Simulation summary

With r2SCAN, Reuss's bound at 300 K, we obtain for Cu<sub>6</sub>SnSb (P-6m2) a Reuss bulk modulus K<sub>R</sub> at 300 K (r2SCAN) of 101.9 GPa. With r2SCAN, Reuss's bound at 300 K, we obtain for GaRuO<sub>4</sub> (P2<sub>1</sub>/c) a Reuss bulk modulus K<sub>R</sub> at 300 K (r2SCAN) of 213.1 GPa. With r2SCAN, Reuss's bound at 300 K, we obtain for magnesium zirconate (MgZrO<sub>3</sub>) (R3c) a Reuss bulk modulus K<sub>R</sub> at 300 K (r2SCAN) of 155.2 GPa.